At the r2SCAN meta-GGA level, MgHfTiO<sub>5</sub> (Cmc2<sub>1</sub>) shows a mean separation ⟨d⟩ between hafnium and its 6 closest neighbors of 2.070 Å.
At the WC level, an iridium-on-indium substitution (IrIn) in AuIn<sub>2</sub> (Fm-3m) (on 1 of 16 sublattice sites) (remark: doubtful) shows a DOS near E<sub>F</sub> (about ±0.4 eV) of 0.410 states/eV per atom.